{"compound": "antifluorite (NH4)2TeBr6", "method": "r²SCAN with spin–orbit coupling", "valence-band spin splitting [meV]": 0.00, "valence-band linear Rashba/Dresselhaus spin-splitting coefficient [eV Å]": 0.00, "magnitude of the conduction-band spin splitting [meV]": 0.00, "conduction band spin splitting parameter αc [eV Å]": 0.00}
{"compound": "Ba2CeZnS5", "space_group": "Cmc21", "method": "r²SCAN with spin–orbit coupling", "valence-band spin splitting [meV]": 0.00, "magnitude of the conduction-band spin splitting [meV]": 1}
{"compound": "La2ZnNiO6", "space_group": "C2/m, #12", "method": "r²SCAN with spin–orbit coupling", "valence-band spin splitting [meV]": 0.00, "valence-band linear Rashba/Dresselhaus spin-splitting coefficient [eV Å]": 0.00, "magnitude of the conduction-band spin splitting [meV]": 0.00, "conduction band spin splitting parameter αc [eV Å]": 0.00}
{"compound": "Fr2ThF6", "space_group": "Immm, #71", "method": "r²SCAN with spin–orbit coupling", "valence-band spin splitting [meV]": 0.00, "valence-band linear Rashba/Dresselhaus spin-splitting coefficient [eV Å]": 0.00, "magnitude of the conduction-band spin splitting [meV]": 0.00, "conduction band spin splitting parameter αc [eV Å]": 0.00}
{"compound": "RaLuF5", "space_group": "C2/c, #15", "method": "r²SCAN with spin–orbit coupling", "valence-band spin splitting [meV]": 0.00, "valence-band linear Rashba/Dresselhaus spin-splitting coefficient [eV Å]": 0.00, "magnitude of the conduction-band spin splitting [meV]": 0.00, "conduction band spin splitting parameter αc [eV Å]": 0.00}
{"compound": "Cs4SrPb3F12", "space_group": "Im-3m, #229", "method": "r²SCAN with spin–orbit coupling", "valence-band spin splitting [meV]": 0.00, "valence-band linear Rashba/Dresselhaus spin-splitting coefficient [eV Å]": 0.00, "magnitude of the conduction-band spin splitting [meV]": 0.00, "conduction band spin splitting parameter αc [eV Å]": 0.00}
{"compound": "Rb3LaO3", "space_group": "Imma, #74", "method": "r²SCAN with spin–orbit coupling", "valence-band spin splitting [meV]": 0.00, "valence-band linear Rashba/Dresselhaus spin-splitting coefficient [eV Å]": 0.00, "magnitude of the conduction-band spin splitting [meV]": 0.00, "conduction band spin splitting parameter αc [eV Å]": 0.00}
{"compound": "C13H15ClMoO3", "space_group": "P-1, #2", "method": "r²SCAN with spin–orbit coupling", "valence-band spin splitting [meV]": 0.00, "valence-band linear Rashba/Dresselhaus spin-splitting coefficient [eV Å]": 0.00, "magnitude of the conduction-band spin splitting [meV]": 0.00, "conduction band spin splitting parameter αc [eV Å]": 0.00}
{"compound": "HgCdTe2", "space_group": "Cm, #8", "method": "r²SCAN with spin–orbit coupling", "valence-band spin splitting [meV]": 0.00, "valence-band linear Rashba/Dresselhaus spin-splitting coefficient [eV Å]": 0.73, "magnitude of the conduction-band spin splitting [meV]": 6, "conduction band spin splitting parameter αc [eV Å]": 1.3}
{"compound": "Lu3BiO3", "space_group": "C2/m, #12", "method": "r²SCAN with spin–orbit coupling", "valence-band spin splitting [meV]": 0.00, "valence-band linear Rashba/Dresselhaus spin-splitting coefficient [eV Å]": 0.00, "magnitude of the conduction-band spin splitting [meV]": 0.00, "conduction band spin splitting parameter αc [eV Å]": 0.00}
{"compound": "breyite (CaSiO3)", "space_group": "P-1", "method": "r²SCAN with spin–orbit coupling", "valence-band spin splitting [meV]": 0.00, "valence-band linear Rashba/Dresselhaus spin-splitting coefficient [eV Å]": 0.00, "magnitude of the conduction-band spin splitting [meV]": 0.00, "conduction band spin splitting parameter αc [eV Å]": 0.00}
{"compound": "Cs2(SH)I", "space_group": "P21/m", "method": "r²SCAN with spin–orbit coupling", "valence-band spin splitting [meV]": 0.00, "valence-band linear Rashba/Dresselhaus spin-splitting coefficient [eV Å]": 0.00, "magnitude of the conduction-band spin splitting [meV]": 0.00, "conduction band spin splitting parameter αc [eV Å]": 0.00}
{"compound": "CsGaH2", "space_group": "Pnma, #62", "method": "r²SCAN with spin–orbit coupling", "valence-band spin splitting [meV]": 0.00, "valence-band linear Rashba/Dresselhaus spin-splitting coefficient [eV Å]": 0.00, "magnitude of the conduction-band spin splitting [meV]": 0.00, "conduction band spin splitting parameter αc [eV Å]": 0.00}
{"compound": "KBa2TcO6", "space_group": "P2_1/c, #14", "method": "r²SCAN with spin–orbit coupling", "valence-band spin splitting [meV]": 0.00, "valence-band linear Rashba/Dresselhaus spin-splitting coefficient [eV Å]": 0.00, "magnitude of the conduction-band spin splitting [meV]": 0.00, "conduction band spin splitting parameter αc [eV Å]": 0.00}
{"compound": "HgCd7Te8", "space_group": "F-43m, #216", "method": "r²SCAN with spin–orbit coupling", "valence-band spin splitting [meV]": 0.00, "magnitude of the conduction-band spin splitting [meV]": 0.00}
{"compound": "K2Cd3O4", "space_group": "C2/c, #15", "method": "r²SCAN with spin–orbit coupling", "valence-band spin splitting [meV]": 0.00, "valence-band linear Rashba/Dresselhaus spin-splitting coefficient [eV Å]": 0.00, "magnitude of the conduction-band spin splitting [meV]": 0.00, "conduction band spin splitting parameter αc [eV Å]": 0.00}